DFT results

ZrCo3B (space group Pm-3m) | MACE-MPA-0 (machine-learned potential) | B0: 200 GPa
rhombohedral Bi2Pb3S6 (space group R-3m, no. 166) | DFT (LDA) | B0: 53 GPa